First-principles data

ZrWMoN2 (Cc), neutral B interstitial, 30-atom cell, from the pure elements by HSE06 (remark: doubtful: it includes the strain energy of another functional's geometry) -> defect formation energy 0.48 eV
Ba1 Pt1 Zn3 (I4mm), neutral Pt vacancy (VPt), 25-site supercell, all Δμ = 0 relative to the elemental phases by PBEsol -> defect formation energy 1.76 eV
Sr6N2BiSb (Fm-3m) by SCAN -> mh* (harmonic average over directions) 0.214 m_0, mixing energy relative to Sr3NBi and Sr3NSb in the Pm-3m structure 0.839 meV/atom
Na2IrF6 (sodium hexafluoroiridate(IV)) (P-31m), neutral F vacancy (VF), 27-atom supercell by TM -> calculated maximum gap around the Fermi energy 1.990 eV, calculated HOMO-LUMO gap 0.000 eV
Cu1 Pt3 (11-20) (R-3m), 5.4 Å thin film by PET-OMat-S (machine-learned potential) -> surface energy γ 1.97 J m-2
Ir4 Ni5 (100) (I4/mmm), 7.8 Å thin film by r²SCAN -> surface energy γ 2.98 J m-2
A15 trichromium silicide, Fe incorporated on the Si sublattice (FeSi), substituted fraction x = 1/8 by r²SCAN+rVV10 -> average DOS within approximately ±0.4 eV of the Fermi level 0.667 states/eV per atom, spin polarisation near the Fermi level -2.85 %, total spin magnetic moment of the cell 3.047 μ_B, largest single-site spin moment (m_max) 2.502 μ_B
Ti6CSb2 (Fm-3m), (101) surface, 19.1 Å film by r²SCAN -> work function 4.02 eV
Ag3 Cu1 (11-20) (P-6m2), 8.4 Å thin film by r²SCAN -> work function 4.13 eV
Co3 Rh2 (10-11) (R-3m), 4.5 Å thin film by PBEsol -> magnetic moment 1.33 μB per atom
CaF2-type cobalt disilicide, Cr incorporated on the Co sublattice (CrCo), substituted fraction x = 1/8 by LDA (remark: doubtful: it includes the strain energy of another functional's geometry) -> substitutional energy 2.39 eV
Ni1 Sn2 (010) (Pnma), 6.0 Å thin film by LDA (remark: doubtful) -> average DOS within approximately ±0.2 eV of the Fermi level 0.681 states/eV per atom
Al3 Zr2 (Fdd2), Ni incorporated on the Al sublattice (NiAl) (10-fold site), substituted fraction x = 1/18 by PBEsol -> average DOS within approximately ±0.4 eV of the Fermi level 0.644 states/eV per atom
Al5 Co4 Nb1 (110) (P4/mmm), 4.0 Å thin film by MS1 (remark: doubtful: it includes the strain energy of another functional's geometry) -> surface energy γ 2.43 J m-2
W5GeSi9 (I4mm), Ti substituting for W (site 3 of 5), 20% Ti by PBEsol -> average DOS within approximately ±0.4 eV of the Fermi level 0.218 states/eV per atom
Ir2 Nb4 V1 Zr1 (P-4m2) by PET-MAD-S 1.6 (machine-learned potential) -> formation enthalpy -0.43 eV/atom
Ca2NH (calcium nitride hydride) (R-3m), (11-20) surface, 14.1 Å thin film by PBEsol -> ionization energy 2.94 eV
Hf2SnN4 (Cmcm) by mBJ -> mh* (harmonic average over directions) 0.568 m_0
Mg1 Ti5 (11-20) (P-6m2), 7.3 Å thin film by r²SCAN -> average DOS within approximately ±0.2 eV of the Fermi level 1.091 states/eV per atom
Al1 Cu12 Ti3 (Fmm2) by PET-MAD-S 1.6 (machine-learned potential) -> VRH shear modulus G 53.99 GPa, Hill Young's modulus EH 143.2 GPa, frequency of the highest optical mode at Γ in the computed cell 294.4 1/cm, mixing energy relative to TiCu3 and AlCu3 in the Pmmn structure 26.86 meV/atom, Hill-averaged Poisson ratio 0.326, polycrystalline P-wave velocity 5.192 km/s
MnFe2CoNi2 (P4/mmm) by PBEsol -> B0 182 GPa
β-Al2TiO5 (Cmcm), As substituting for Al, 1 in 12 by r²SCAN+rVV10 -> substitutional energy 7.06 eV
Cd8 S5 Se1 Te2 (Pmm2) by PBEsol -> calculated maximum gap around the Fermi energy 0.463 eV, calculated HOMO-LUMO gap 0.463 eV
Cu5 Pd1 Y6 (010) (Cmmm), 21.8 Å thin film by BEEF-vdW -> average DOS within approximately ±0.2 eV of the Fermi level 0.764 states/eV per atom